- Ag2In2GeS6 (space group Cc, monoclinic): PBEsol directionally averaged hole effective mass (harmonic mean) 0.932 m_e
- ordered In0.5Ga0.5Se, ultrathin sheet, in-plane strain: +4%, biaxial: LDA softest optical mode frequency at q = 0 (negative if unstable) 45.13 cm⁻¹